Crystal	Symmetry	experiment	Theory	Modulus of rigidity (G) [GPa]	Young modulus [GPa]
BaBr4	P-1	-	r2SCAN+rVV10	8	22
Ca<sub>3</sub>Al<sub>2</sub>O<sub>6</sub> (calcium aluminum oxide)	I4/mmm, No. 139	Ca3Al2O6 (Pa-3): Young's modulus = 145 GPa	r²SCAN	79	202
RbFeF<sub>4</sub> (rubidium iron fluoride)	P4/mmm, No. 123	-	r2SCAN+U	17	45
Ga<sub>2</sub>BiP (gallium bismuth phosphide)	I-42d, No. 122	-	r²SCAN	39	96